When SiHCl2 adsorbed on Si-terminated MnP-type RhSi(011) (axes b < a < c) precovered with 12.6 Si per nm² (1.58 nm² cell) is calculated with optB88-vdW//rev-vdW-DF2 (remark: the same calculation in rev-vdW-DF2 missed its lab check on clean surfaces; the search may have missed a lower arrangement of the layer), the formation energy (gas-phase references: HCl, SiH4, H2) is -2.54 eV.